First-principles data

Task: estimate the LDA result for Rh₂CoPtAl₄ (No. 166) (biaxial ε_∥ = +1%, (0001) plane).
Answer: density of states within about 0.2 eV of the Fermi energy 0.609 states/eV per atom, spin polarization near E_F 9.25 % and maximum local spin moment 0.459 μB

Task: estimate the r2SCAN+rVV10 result for Ge2MnTe4 (R-3m) (+1.5% biaxial strain in the (0001) plane).
Answer: V/N 27.7 Å³/atom

Q: What does GGA-PBEsol give for Ga₂Al₅P₄As₃ (No. 160)?
A: The CBM effective mass is 0.33 m0.

Q: What does r²SCAN give for Sc₆TeSe (No. 38) (biaxial ε_∥ = +1%, (001) plane) (remark: doubtful: the average over energy may be far from the value at the Fermi level itself, and can even change the other way)?
A: The density of states within about 0.2 eV of the Fermi energy is 1.097 states/eV per atom.

Q: What does non-SCC DFTB (tight binding) give for β-cristobalite SiO₂ (No. 122) (under +4.5% shear between [100] and [001])?
A: The energy relative to the unstrained structure is 2.346 meV/atom and the tangential stress is 1.245 GPa.

Q: What does GAM give for RuNiAl2 (P4/mmm)?
A: The K_0 is 172 GPa.

Task: estimate the MS-PBEl result for NiLu₂S₄ (No. 227) (remark: not the ground state).
Answer: formation energy -1.40 eV/atom

Q: What does r²SCAN give for a sheet of WReSeS3 (-2% uniaxial strain along a shortest lattice vector)?
A: The cell parameter a is 3.119 angstrom, the cell parameter along the b axis is 5.653 angstrom, the average nearest-neighbor distance is 2.409 angstrom, the thickness between the outermost atoms is 3.289 angstrom, the shortest center-to-vertex distance in the Re coordination polyhedron is 2.373 angstrom and the longest Re–X distance (X = first-shell neighbor) is 2.534 angstrom.